Computed values

According to GGA-PBEsol, Be3ZnTe2S2 (space group Cmm2) has a mean electron effective mass of 0.32 electron masses.